DFT results

PBE gives Li5Pd (space group P6_3/mmc) a heat of formation of -0.16 eV per atom. r2SCAN predicts that NbNSe (space group Pmmn) has a mean atomic volume of 19.4 Å³/atom. r2SCAN predicts that NaSiH3 (space group P63mc) has a ρ of 1.01 g/cm^3 and a crystal binding energy relative to isolated atoms of 2.60 eV per atom. r2SCAN predicts that Rb4AuI3 (space group I4/mmm) has a heat of formation of -1.35 eV per atom.